Computed values

According to B3LYP-D4/C-PCM, the aqueous oxidation of the Si-Ge bond of SiH(GeH3)(SiH3)-GeH3 (a cluster model of SiGe) by HO2⁻ (3 further explicit waters, etchant at 1 mol/L, multistep oxidation) (remark: this method missed its lab check; ωB97M-V's barriers for Ge and SiGe are far above those from measured etch rates) has a ΔG(lower → upper point) at T = 25 °C using the barrier-determining pair from ωB97M-V of 59.7 kJ/mol.